Computed values

According to r2SCAN, RhLaSbO (P4/nmm, no. 129) has a La-site Vzz of 8.72 ×10²¹ V/m², an asymmetry parameter of the electric field gradient at La of 0.00, a La quadrupolar coupling constant CQ (absolute value) of 43.4 MHz, a highest La NQR frequency of 9.31 MHz, a Rh-site Vzz of 2.42 ×10²¹ V/m² and an asymmetry parameter of the electric field gradient at Rh of 0.00.